Calculated properties

AlAs₂Ga₃P₂ (Amm2) (under uniaxial strain of +2.4% in the [010] direction, other dimensions fixed) was studied in PBEsol+D3(BJ) (remark: doubtful: it includes the strain energy of another functional's geometry), where its E_strain equals 16.67 meV atom⁻¹.
AlGa₃O₆ (R3) (biaxially strained by +1% in the (0001) plane) was studied in GFN1-xTB (tight binding), where its E_strain equals 1.921 meV atom⁻¹ and its avg. in-plane stress (+ = tension) equals 2.923 GPa.
Cd₃Mg₄S₄Se₃ (R3m) (biaxially strained by -1.2% in the (112̄0) plane) was studied in DFT-PBEsol, where its E_strain equals 1.974 meV atom⁻¹ and its avg. in-plane stress (+ = tension) equals -0.971 GPa.
Within DFT-r2SCAN, cubic perovskite O₃SrTi (under uniaxial strain of -4.5% in the [111] direction, other dimensions fixed) is found to have an E_strain of 29.73 meV atom⁻¹ and a uniaxial stress σ (positive in tension) of -17.89 GPa.
Ga₄In₄SSe₇ (Pm) (-1.2% axial strain in the [010] direction) was studied in CHGNet 0.3.0+D3(BJ) (machine-learned potential), where its E_strain equals 0.253 meV atom⁻¹ and its uniaxial stress σ (positive in tension) equals -0.326 GPa.
La2FeCoSi2 (P-4m2) (-0.75% biaxial strain in the (001) plane) was studied in DFT-PBEsol, where its E_strain equals 1.374 meV atom⁻¹ and its avg. in-plane stress (+ = tension) equals -1.481 GPa.
Within DFT-PBEsol, hexagonal NW (P6̄m2) (biaxially strained by +1.6% in the (0001) plane) (remark: doubtful) is found to have an E_strain of 10.18 meV atom⁻¹.
Within DFT-PBE, HfO₈TiZr₂ (Pm) (biaxially strained by -1% in the (010) plane) is found to have an E_strain of 2.566 meV atom⁻¹ and an avg. in-plane stress (+ = tension) of -3.339 GPa.
kochkarite (Bi₄PbTe₇) (+0.8% axial strain in the [112̄0] direction) was studied in GFN1-xTB (tight binding), where its E_strain equals 0.200 meV atom⁻¹ and its uniaxial stress σ (positive in tension) equals 0.271 GPa.
SiGe (P63mc) (-4.5% biaxial strain in the (11-20) plane, other dimensions held) was studied in Tersoff (force field), where its E_strain equals 62.65 meV atom⁻¹ and its avg. in-plane stress (+ = tension) equals -11.52 GPa.
thiogallate-type Al₂CdS₄ ((110) in-plane biaxial strain of +2.4%, no out-of-plane cell relaxation) was studied in DFT-r2SCAN, where its E_strain equals 7.862 meV atom⁻¹ and its avg. in-plane stress (+ = tension) equals 2.367 GPa.
Within MEAM (force field), Co₃Cu₂ (P3̄m1) (under uniaxial strain of +3.6% in the [0001] direction, other dimensions fixed) is found to have an E_strain of 12.24 meV atom⁻¹ and a uniaxial stress σ (positive in tension) of 9.158 GPa.
Ga₃InSe₃Te (P3m1) (biaxially strained by -2.4% in the (0001) plane) was studied in PET-OMAD-S+D3(BJ) (machine-learned potential), where its E_strain equals 9.535 meV atom⁻¹ and its avg. in-plane stress (+ = tension) equals -2.643 GPa.
Mn3Fe4Co (C2/m) (+2% uniaxial strain along [100], other dimensions held) was studied in MEAM (force field), where its E_strain equals 4.232 meV atom⁻¹ and its uniaxial stress σ (positive in tension) equals 5.603 GPa.
AsGa₅InP₅ (P3m1) (+1% axial strain in the [0001] direction) was studied in DFT-PBE, where its E_strain equals 0.949 meV atom⁻¹ and its uniaxial stress σ (positive in tension) equals 1.360 GPa.
Within MACE-MPA-0 (machine-learned potential), IrMoO₅ (Amm2) (biaxially strained by +3% in the (001) plane) is found to have an E_strain of 28.56 meV atom⁻¹ and an avg. in-plane stress (+ = tension) of 10.54 GPa.
Within MACE-MPA-0 (machine-learned potential), Ti4CN3 (C2/m) (-1% biaxial strain in the (010) plane) is found to have an E_strain of 3.555 meV atom⁻¹ and an avg. in-plane stress (+ = tension) of -6.019 GPa.
GeO₄Sn (Pmn2₁) (biaxially strained by -1% in the (010) plane) was studied in SevenNet-0+D3(BJ) (machine-learned potential), where its E_strain equals 1.845 meV atom⁻¹ and its avg. in-plane stress (+ = tension) equals -2.679 GPa.
Within SevenNet-l3i5 (machine-learned potential), CaO₆Ru₂Sr (I4̄2m) (biaxially strained by +3% in the (001) plane) is found to have an E_strain of 13.63 meV atom⁻¹ and an avg. in-plane stress (+ = tension) of 5.706 GPa.
Within Stillinger-Weber (force field), HgS₄Zn₃ (P3m1) (biaxially strained by -1.5% in the (0001) plane) is found to have an E_strain of 3.105 meV atom⁻¹ and an avg. in-plane stress (+ = tension) of -1.478 GPa.
A 2D form of Cl₂N₂SnZr (biaxially strained in plane by -2%) was studied in CHGNet 0.3.0 (machine-learned potential), where its E_strain equals 7.328 meV atom⁻¹ and its mean normal membrane stress (tension positive) equals -3.345 N/m.
Within DFT-PBE, Al₂CTe (R3m) ([11̄00]–[0001] shear strain: +1.5%) is found to have an E_strain of 0.309 meV atom⁻¹ and a shear component of the stress tensor of 0.333 GPa.
21R-CSi (biaxially strained by -1.6% in the (0001) plane) was studied in PET-OMat-S (machine-learned potential), where its E_strain equals 10.09 meV atom⁻¹ and its avg. in-plane stress (+ = tension) equals -9.924 GPa.
Al₂CuNi (P2/m) (biaxially strained by -0.5% in the (001) plane) was studied in EAM (force field) (remark: doubtful: it relaxed to a cell whose proportions differ from the given one's by over 8%), where its E_strain equals 0.359 meV atom⁻¹ and its avg. in-plane stress (+ = tension) equals -0.815 GPa.